{"formula": "K2NaInI4", "sg": "P2/m", "xc": "GGA-PBEsol", "lowest ω_opt(Γ) (< 0 if imaginary) [cm^-1]": 25.79, "direction-averaged optical dielectric constant": 3.837, "directionally averaged long-wavelength refractive index": 1.959}
{"formula": "Au3Ba2Ga", "sg": "Pmm2", "xc": "r²SCAN", "lowest ω_opt(Γ) (< 0 if imaginary) [cm^-1]": 47.44}